First-principles data

compound	symmetry	system	functional	remark	ionization potential [eV]
Sn4SSe7	Pm	sheet, 1 layer	PBE+D3(BJ)	doubtful	6.01
CaCl2	Fm-3m, No. 225	(1 1 0)-oriented surface, 11.7 Å slab	rev-vdW-DF2	-	6.25
ordered Hf0.5Zr0.5S2	C2/m, No. 12	free-standing 2D crystal, 1-layer	r²SCAN+D3(BJ)	-	6.74
MgZnO2	P3m1	(11-20) surface, 4.9 Å film	HSE06@PBE	-	7.12
CuInTe2	I-42d, No. 122	(1 1 0)-oriented surface, 6.7 Å slab	r²SCAN	-	4.99
epsilon-InSe	-	free-standing 2D crystal, layer count 3	optB86b-vdW	-	5.63
Hf2SnS6	C2/m	sheet, 2 layers	rev-vdW-DF2	-	6.70
InS	R3m	sheet, 1 layer	LAK	-	6.79
Cs2NiO2	I4/mmm, No. 139	(1 1 0)-oriented surface, 9.2 Å slab	GGA-PBEsol	-	3.71
CaMg2Sb2	-	(0001) film, about 8 Å thick	HSE06@PBE	-	4.32
PbSnI4	-	free-standing 2D crystal	GGA-PBE	-	6.07
ScNbN2Br2	Pmm2, No. 25	free-standing 2D crystal, layer count 2	PBE+D3(BJ)	doubtful	6.89